* RbGaCr2O8 (C2/m), Cr vacancy: r²SCAN with HSE06 band edges (+1/+2) charge transition level above the VBM 1.05 eV, (+1/+2) charge transition level below the CBM 2.72 eV, (0/+1) charge transition level above the VBM 2.85 eV, (0/+1) charge transition level below the CBM 0.92 eV, (-1/0) charge transition level above the VBM 3.34 eV, (-1/0) charge transition level below the CBM 0.42 eV
* La₃NbO₄Se₂F₂ (Pnma, no. 62), fluorine monovacancy, Wyckoff site 4c, atomic coordinates 0.06, 0.25, 0.83: hybrid DFT (HSE06) (remark: further charges may be stable; By its imaginary polar vibration the perfect crystal would distort at 0 K, and these numbers are for the undistorted form) (0/+1) charge transition level above the VBM 2.15 eV, (0/+1) charge transition level below the CBM 0.52 eV